Simulation summary

Hf2Pt2S3Se5 (space group P3m1), at 4 GPa | HSE06+D3(BJ) | calculated minimum direct band gap: 1.260 eV